[r²SCAN] Rb2CP2 (C2/m): electron effective mass m* = 1.21 m₀
[vdW-DF2] Ti4IrPt (P4/mmm, no. 123): formation enthalpy = -0.72 eV/atom
[r²SCAN0+SOC] Rb2KInI2Br2 (P2/m, no. 10): mixing energy relative to Rb2KInBr4 and Rb2KInI4 in the P2/m structure = 15.51 meV per atom
[GGA-PBEsol] CsCl2 (I4/mmm), -1.5% uniaxial strain along [100]: lowest optical-branch frequency at the BZ center (negative for an imaginary mode) = 19.87 cm-1, mean electronic dielectric constant ε_∞ = 3.239, directionally averaged long-wavelength refractive index = 1.800
[GGA-PBEsol] matlockite-type BaFBr (remark: without LO-TO splitting): highest-frequency Γ mode without LO–TO splitting = 262 cm-1
[optB88-vdW] PbGe (Pmma, no. 51): average volume per atom = 33.4 Å3/atom
[PET-OMAD-S (machine-learned potential)] BiNbO4 (Cmc21), +1% biaxial strain in the (001) plane: E(ε) − E(0) = 1.916 meV per atom, direction-averaged in-plane stress σ_ip (positive for tension) = 2.229 GPa
[HSE] AgNaSn2Cl6 (R3, no. 146): lowest optical-branch frequency at the BZ center (negative for an imaginary mode) = 37.25 cm-1